Task: estimate the r²SCAN+rVV10 result for Tb6FeBi2 [P-62m].
Answer: maximum atomic-sphere spin moment excluding 4f moments 2.68 μ_B

Q: What does r²SCAN+U give for Sr2ErCu2GaO7 [Ima2]?
A: The maximum atomic-sphere spin moment excluding 4f moments is 0.59 μ_B, the splitting between spin-up and spin-down bands averaged over the top 1 eV of filled states is 0.008 eV, the mean spin-splitting energy over the first 1 eV of the unoccupied bands is 0.004 eV and the relative energy of the lowest-lying non-altermagnetic spin structure (lowest altermagnet taken as zero) is 0.0 meV per magnetic atom.